First-principles data

crystal; case; functional; remark; result
B_C–H complex near the interface between SiO₂ and the polar faces of 4H-SiC; 6.4 Å deep in 4H-SiC, interface 1, Si-face (0001) 4H-SiC/SiO₂; r²SCAN; "one site in one model; one charge is only metastable; the same calculation in HSE06 missed its lab check"; transition level above valence band of 4H-SiC (0/-1) 3.03 eV
vacant Si site near the interface of Al₂O₃ on 4H-SiC(0001); C-coordinated site (CN = 4) in 4H-SiC, d = 4.0 Å from interface 2, (0001̄) C face in contact with Al₂O₃; HSE; "one site in one model; a metastable level; the defect moves or rebonds away from this site; includes a wider rearrangement of the stack; involves a charge that breaks a bond of the interface's own; this method missed its lab check"; "transition level above valence band of 4H-SiC (+1/0) 1.55 eV; transition level below conduction band of 4H-SiC (+1/0) 1.59 eV; transition level above valence band of amorphous Al2O3 (+1/0) 4.07 eV; transition level below conduction band of amorphous Al2O3 (+1/0) 1.36 eV"